| Compound | Space group | Case | Theory | Remark | Vacancy–solute binding energy, positive for attraction [eV] |
|---|---|---|---|---|---|
| ZrC | Fm-3m, cubic | silver diffusing by the vacancy mechanism, substituting for Zr, as a complex with a vacant Zr site | PBEsol on r²SCAN geometries | not checked against measurements; a lower resting form isn't counted | 3.48 |